Calculated properties

Compound  Symmetry  Method  Bulk modulus [GPa]
InNbS2  P-6m2  r2SCAN+rVV10  62
Y2ZrN3  C2/m  DFT-r2SCAN  200
RbAgGeF6  P312  r2SCAN+rVV10  28
CuHg2GaS4  I-42m  DFT-r2SCAN  69
Y4O4S3  Amm2  r2SCAN+rVV10  105
GeSi3O8  P3221  DFT-r2SCAN  42
RaTa7O9  P4/mmm  DFT-r2SCAN  233
Mn3Al2B2  P2/m  DFT-r2SCAN  123